derived from G0W0@HSE06 run on NaHF2 (R-3m) finished: E_g(G0W0) − E_g(HSE06) = 3.90 eV
derived from G0W0@HSE06 run on K2CdO(O2) (Cc) finished: E_g(G0W0) − E_g(HSE06) = 1.46 eV